Computed values

When AgF₂K (space group P6₃/mmc, No. 194) (-1.5% biaxial strain in the (11-20) plane) is calculated with r2SCAN, the lattice parameter along the a axis is 3.499 Å, the c-axis length is 12.04 Å, the theoretical density is 4.729 g/cm3, the mean nearest-neighbour distance is 2.513 Å, the smallest first-neighbour distance of fluorine is 2.494 Å and the longest F bond length in the first coordination shell is 2.882 Å.